Calculated properties

1. densified non-crystalline SiO2, one Xe atom, at the migration bottleneck of one glass model, inside a ring with 9 Si and 9 O members, centred 1.83 Å from the nearest atom before gas insertion, tightest contact 2.68 Å from guest Xe to host O: transition-state theory on r2SCAN+rVV10 (remark: not checked against measurements; the glass is a bond-switching model; uncertain by an order of magnitude or more; a real film may be far more permeable) log10 P at 25 °C for that cell (dilute-gas permeability P in mol/(m·s·Pa)) -107.8, log10 P at 200 °C for that cell (dilute-gas permeability P in mol/(m·s·Pa)) -73.3, log10 P at 400 °C for that cell (dilute-gas permeability P in mol/(m·s·Pa)) -55.8, log10 P at 900 °C for that cell (dilute-gas permeability P in mol/(m·s·Pa)) -38.1
2. hydrogenated amorphous silicon carbonitride (a-SiCN:H, 39 at.% H, Si36N22C28H54 cell), one NH3 molecule: transition-state theory on r2SCAN+rVV10 (remark: not checked against measurements; the glass is a bond-switching model; may hold only below about 10^4 Pa; uncertain by an order of magnitude or more; a real film may be far more permeable; in some cells a lower path may be missing) lg P at 25 °C (permeability P in mol/(m·s·Pa), dilute permeant, median over 5 cells) -20.1
3. amorphous silicon oxycarbide with 9% C and no H (modelled as Si42C10O64), one H2O molecule: transition-state theory on rev-vdW-DF2 on r2SCAN+rVV10 geometries (remark: not checked against measurements; the glass is a bond-switching model; for the intact gas, which may also react with the glass; uncertain by an order of magnitude or more; a real film may be far more permeable; in some cells the gas only turns or shifts at the saddle, or the top is approximate, as no saddle converged) lg P at 200 °C (permeability P in mol/(m·s·Pa), dilute permeant, median over 5 cells) -17.8, lg P at 400 °C (permeability P in mol/(m·s·Pa), dilute permeant, median over 5 cells) -17.0, lg P at 900 °C (permeability P in mol/(m·s·Pa), dilute permeant, median over 5 cells) -16.0
4. bridged organosilica glass (SiCOH) with 25% CH2 and 75% O bridges (simulated as Si32C16O48H32), one Cl2 molecule, at the diffusion bottleneck of one supercell, ring containing 8 Si, 1 C and 7 O, centred 1.45 Å from the nearest atom of the undistorted network, closest approach Cl···H 2.40 Å: transition-state theory on r2SCAN+rVV10 (remark: not checked against measurements; the glass is a bond-switching model; may hold only below about 10^4 Pa; for the intact gas, which may also react with the glass; uncertain by an order of magnitude or more; a real film may be far more permeable) log10 P at 25 °C for that cell (dilute-gas permeability P in mol/(m·s·Pa)) -29.4
5. organosilicate glass (SiCOH) in porous form (methyl:Si = 2:3, cell formula Si27C18O45H54), one H2 molecule: transition-state theory on r2SCAN on r2SCAN+rVV10 geometries (remark: not checked against measurements; the glass is a bond-switching model; may be far too high, as there is hardly a barrier; uncertain by an order of magnitude or more; a real film may be far more permeable; in some cells a lower path may be missing, or the gas only turns or shifts at the saddle, or the top is approximate, as no saddle converged, or one of the path's saddles is unconfirmed, so the barrier may be too low) lg P at 25 °C (permeability P in mol/(m·s·Pa), dilute permeant, median over 5 cells) -12.0, lg P at 200 °C (permeability P in mol/(m·s·Pa), dilute permeant, median over 5 cells) -11.7, lg P at 400 °C (permeability P in mol/(m·s·Pa), dilute permeant, median over 5 cells) -11.5
6. hydrogenated amorphous carbon (a-C:H) with 36% H (modelled as C96H54), one CO molecule, at one cell's bottleneck, centred 1.78 Å from the nearest atom of the undisturbed glass, closest contact C to H 1.85 Å: transition-state theory on r2SCAN+rVV10 (remark: not checked against measurements; the glass is a bond-switching model; for the intact gas, which may also react with the glass; a lower path may be missing; uncertain by an order of magnitude or more; a real film may be far more permeable) log10 P at 25 °C for that cell (dilute-gas permeability P in mol/(m·s·Pa)) -33.9, log10 P at 200 °C for that cell (dilute-gas permeability P in mol/(m·s·Pa)) -27.0, log10 P at 400 °C for that cell (dilute-gas permeability P in mol/(m·s·Pa)) -23.5
7. amorphous ZrO2, one Ne atom, at one cell's bottleneck, in a ring of 4 Zr and 4 O atoms, centred 1.53 Å from the nearest atom of the undisturbed glass, closest contact Ne to O 2.11 Å: transition-state theory on r2SCAN+rVV10 (remark: not checked against measurements; a learned potential made the glass; uncertain by an order of magnitude or more; a real film may be far more permeable) log10 P at 25 °C for that cell (dilute-gas permeability P in mol/(m·s·Pa)) -64.7, log10 P at 200 °C for that cell (dilute-gas permeability P in mol/(m·s·Pa)) -45.9, log10 P at 400 °C for that cell (dilute-gas permeability P in mol/(m·s·Pa)) -36.4
8. HfO2 (amorphous), one N2 molecule: transition-state theory on r2SCAN+rVV10 (remark: not checked against measurements; a learned potential made the glass; for the intact gas, which may also react with the glass; uncertain by an order of magnitude or more; a real film may be far more permeable; in some cells the gas reacts beyond the saddle, or a lower path may be missing, or the gas is partly an ion, which semilocal DFT favours, or the gas only turns or shifts at the saddle) lg P at 25 °C (permeability P in mol/(m·s·Pa), dilute permeant, median over 5 cells) -96.8, lg P at 200 °C (permeability P in mol/(m·s·Pa), dilute permeant, median over 5 cells) -67.0, lg P at 400 °C (permeability P in mol/(m·s·Pa), dilute permeant, median over 5 cells) -51.8
9. TiO2 (amorphous), one H2O molecule: transition-state theory on rev-vdW-DF2 on r2SCAN+rVV10 geometries (remark: not checked against measurements; a learned potential made the glass; may hold only below about 10^1 Pa; for the intact gas, which may also react with the glass; uncertain by an order of magnitude or more; a real film may be far more permeable; in some cells the gas reacts beyond the saddle, or a lower path may be missing, or the gas only turns or shifts at the saddle) lg P at 25 °C (permeability P in mol/(m·s·Pa), dilute permeant, median over 5 cells) -44.0
10. 7 at.% F-doped silica glass (SiOF) modeled as Si36F8O68, one Ar atom: transition-state theory on r2SCAN+rVV10 (remark: not checked against measurements; the glass is a bond-switching model; may hold only below about 10^5 Pa; uncertain by an order of magnitude or more; a real film may be far more permeable) lg P at 25 °C (permeability P in mol/(m·s·Pa), dilute permeant, median over 5 cells) -25.2
11. GeS2 (amorphous), one Ar atom: transition-state theory on r2SCAN on r2SCAN+rVV10 geometries (remark: not checked against measurements; a learned potential made the glass; uncertain by an order of magnitude or more; a real film may be far more permeable; in some cells the top is approximate, as no saddle converged, or what the saddle joins is unconfirmed, or the barrier is only a lower bound for its path) lg P at 25 °C (permeability P in mol/(m·s·Pa), dilute permeant, median over 5 cells) -27.3, lg P at 200 °C (permeability P in mol/(m·s·Pa), dilute permeant, median over 5 cells) -22.3, lg P at 400 °C (permeability P in mol/(m·s·Pa), dilute permeant, median over 5 cells) -19.7
12. B/P co-doped amorphous silica (3 B and 2 P per 14 Si, Si28B6P4O75 supercell), one Xe atom, at the diffusion bottleneck of one supercell, ring containing 7 Si, 1 B, 3 P and 11 O, centred 2.22 Å from the nearest atom of the undistorted network, closest approach Xe···O 2.84 Å: transition-state theory on r2SCAN+rVV10 (remark: not checked against measurements; the glass is a bond-switching model; uncertain by an order of magnitude or more; a real film may be far more permeable) log10 P at 25 °C for that cell (dilute-gas permeability P in mol/(m·s·Pa)) -40.6, log10 P at 200 °C for that cell (dilute-gas permeability P in mol/(m·s·Pa)) -30.8, log10 P at 400 °C for that cell (dilute-gas permeability P in mol/(m·s·Pa)) -25.8, log10 P at 900 °C for that cell (dilute-gas permeability P in mol/(m·s·Pa)) -20.7
13. amorphous sp²-bonded BN, one NH3 molecule: transition-state theory on PBE0-D3(BJ) on r2SCAN+rVV10 geometries (remark: not checked against measurements; the glass is a bond-switching model; may hold only below about 10^-11 Pa; for the intact gas, which may also react with the glass; uncertain by an order of magnitude or more; a real film may be far more permeable; in some cells a lower path may be missing, or the barrier is only a lower bound for its path, or one of the path's saddles is unconfirmed, so the barrier may be too low) lg P at 25 °C (permeability P in mol/(m·s·Pa), dilute permeant, median over 5 cells) -57.7
14. hydrogenated amorphous silicon carbonitride (SiCN:H) with 21% H (modelled as Si46N32C26H28), one CH4 molecule: transition-state theory on PBE0-D3(BJ) on r2SCAN+rVV10 geometries (remark: not checked against measurements; the glass is a bond-switching model; for the intact gas, which may also react with the glass; uncertain by an order of magnitude or more; a real film may be far more permeable) lg P at 25 °C (permeability P in mol/(m·s·Pa), dilute permeant, median over 5 cells) -62.6, lg P at 200 °C (permeability P in mol/(m·s·Pa), dilute permeant, median over 5 cells) -45.3, lg P at 400 °C (permeability P in mol/(m·s·Pa), dilute permeant, median over 5 cells) -36.5
15. hydrogenated amorphous silicon carbide (a-SiC:H, 42 at.% H, Si40C44H60 cell), one NH3 molecule: transition-state theory on r2SCAN+rVV10 (remark: not checked against measurements; the glass is a bond-switching model; uncertain by an order of magnitude or more; a real film may be far more permeable; in some cells a lower path may be missing) lg P at 25 °C (permeability P in mol/(m·s·Pa), dilute permeant, median over 5 cells) -38.9, lg P at 200 °C (permeability P in mol/(m·s·Pa), dilute permeant, median over 5 cells) -30.5, lg P at 400 °C (permeability P in mol/(m·s·Pa), dilute permeant, median over 5 cells) -26.2
16. amorphous Si2N2O, one N2 molecule: transition-state theory on PBE0-D3(BJ) on r2SCAN+rVV10 geometries (remark: not checked against measurements; a learned potential made the glass; for the intact gas, which may also react with the glass; uncertain by an order of magnitude or more; a real film may be far more permeable) lg P at 25 °C (permeability P in mol/(m·s·Pa), dilute permeant, median over 5 cells) -91.5, lg P at 200 °C (permeability P in mol/(m·s·Pa), dilute permeant, median over 5 cells) -63.4, lg P at 400 °C (permeability P in mol/(m·s·Pa), dilute permeant, median over 5 cells) -49.1, lg P at 900 °C (permeability P in mol/(m·s·Pa), dilute permeant, median over 5 cells) -34.6
17. amorphous SiOCN with 11% H (modelled as Si40O40N18C10H14), one Ar atom, at one cell's bottleneck, in a ring of 11 Si, 2 C, 2 N and 7 O atoms, centred 2.28 Å from the nearest atom of the undisturbed glass, closest contact Ar to H 2.42 Å: transition-state theory on r2SCAN+rVV10 (remark: not checked against measurements; the glass is a bond-switching model; may hold only below about 10^5 Pa; uncertain by an order of magnitude or more; a real film may be far more permeable) log10 P at 25 °C for that cell (dilute-gas permeability P in mol/(m·s·Pa)) -19.0
18. Al3O3N (amorphous), one H2 molecule: transition-state theory on PBE0-D3(BJ) on r2SCAN+rVV10 geometries (remark: not checked against measurements; a learned potential made the glass; for the intact gas, which may also react with the glass; uncertain by an order of magnitude or more; a real film may be far more permeable) lg P at 25 °C (permeability P in mol/(m·s·Pa), dilute permeant, median over 5 cells) -51.0, lg P at 200 °C (permeability P in mol/(m·s·Pa), dilute permeant, median over 5 cells) -37.2, lg P at 400 °C (permeability P in mol/(m·s·Pa), dilute permeant, median over 5 cells) -30.3
19. hydrogenated amorphous silicon, with 10% H (modelled as H12Si108), one CO molecule, at one cell's bottleneck, in a ring of 11 Si atoms, centred 1.27 Å from the nearest atom of the undisturbed glass, closest contact C to H 2.22 Å: transition-state theory on r2SCAN+rVV10 (remark: not checked against measurements; a learned potential made the glass; for the intact gas, which may also react with the glass; the gas is partly an ion, which semilocal DFT favours; uncertain by an order of magnitude or more; a real film may be far more permeable) log10 P at 25 °C for that cell (dilute-gas permeability P in mol/(m·s·Pa)) -53.6, log10 P at 200 °C for that cell (dilute-gas permeability P in mol/(m·s·Pa)) -39.6, log10 P at 400 °C for that cell (dilute-gas permeability P in mol/(m·s·Pa)) -32.5
20. organosilica glass (SiCOH) with Si:CH3 = 3:1 (model composition Si30C10O55H30), one Ne atom, closest guest–host pair Ne···H at 2.22 Å, in one cell's bottleneck centred 2.05 Å from the nearest atom of the glass without the guest: transition-state theory on r2SCAN+rVV10 (remark: not checked against measurements; the glass is a bond-switching model; uncertain by an order of magnitude or more; a real film may be far more permeable) log10 P at 25 °C for that cell (dilute-gas permeability P in mol/(m·s·Pa)) -13.1, log10 P at 200 °C for that cell (dilute-gas permeability P in mol/(m·s·Pa)) -13.1, log10 P at 400 °C for that cell (dilute-gas permeability P in mol/(m·s·Pa)) -13.1
21. amorphous SiO2 with one OH group to six Si (modelled as Si36O75H6), one HF molecule, at one cell's bottleneck, in a ring of 13 Si and 13 O atoms, centred 2.08 Å from the nearest atom of the undisturbed glass, closest contact H to O 1.59 Å: transition-state theory on r2SCAN+rVV10 (remark: not checked against measurements; the glass is a bond-switching model; uncertain by an order of magnitude or more; a real film may be far more permeable) log10 P at 200 °C for that cell (dilute-gas permeability P in mol/(m·s·Pa)) -15.3, log10 P at 400 °C for that cell (dilute-gas permeability P in mol/(m·s·Pa)) -15.3
22. Nb2O5 (amorphous), one He atom: transition-state theory on r2SCAN+rVV10 (remark: not checked against measurements; a learned potential made the glass; uncertain by an order of magnitude or more; a real film may be far more permeable) lg P at 25 °C (permeability P in mol/(m·s·Pa), dilute permeant, median over 5 cells) -22.6, lg P at 200 °C (permeability P in mol/(m·s·Pa), dilute permeant, median over 5 cells) -19.0, lg P at 400 °C (permeability P in mol/(m·s·Pa), dilute permeant, median over 5 cells) -17.3
23. Si4O5N2 (amorphous), one HF molecule: transition-state theory on r2SCAN on r2SCAN+rVV10 geometries (remark: not checked against measurements; a learned potential made the glass; for the intact gas, which may also react with the glass; uncertain by an order of magnitude or more; a real film may be far more permeable; in some cells the gas reacts beyond the saddle, or one of the path's saddles is unconfirmed, so the barrier may be too low, or the top is approximate, as no saddle converged) lg P at 200 °C (permeability P in mol/(m·s·Pa), dilute permeant, median over 5 cells) -22.2, lg P at 400 °C (permeability P in mol/(m·s·Pa), dilute permeant, median over 5 cells) -20.0, lg P at 900 °C (permeability P in mol/(m·s·Pa), dilute permeant, median over 5 cells) -17.7
24. amorphous SiBCN with 8 at.% H (Si28B24N54C8H10 model), one H2O molecule, at the diffusion bottleneck of one supercell, ring containing 3 Si, 4 B, 1 C and 6 N, centred 1.63 Å from the nearest atom of the undistorted network, closest approach H···N 1.64 Å: transition-state theory on r2SCAN+rVV10 (remark: not checked against measurements; the glass is a bond-switching model; for the intact gas, which may also react with the glass; uncertain by an order of magnitude or more; a real film may be far more permeable) log10 P at 200 °C for that cell (dilute-gas permeability P in mol/(m·s·Pa)) -25.5, log10 P at 400 °C for that cell (dilute-gas permeability P in mol/(m·s·Pa)) -22.7
25. phosphosilicate glass (PSG) with P:Si = 1:8 (Si32P4O74 model), one CH4 molecule, closest guest–host pair H···O at 2.44 Å, in one cell's bottleneck centred 2.82 Å from the nearest atom of the glass without the guest: transition-state theory on r2SCAN+rVV10 (remark: not checked against measurements; the glass is a bond-switching model; bonds of the glass change; the gas only turns or shifts at the saddle; counted from a lower form of the glass; one of the path's saddles is unconfirmed, so the barrier may be too low; uncertain by an order of magnitude or more; a real film may be far more permeable) log10 P at 25 °C for that cell (dilute-gas permeability P in mol/(m·s·Pa)) -37.6, log10 P at 200 °C for that cell (dilute-gas permeability P in mol/(m·s·Pa)) -29.3, log10 P at 400 °C for that cell (dilute-gas permeability P in mol/(m·s·Pa)) -25.0, log10 P at 900 °C for that cell (dilute-gas permeability P in mol/(m·s·Pa)) -20.5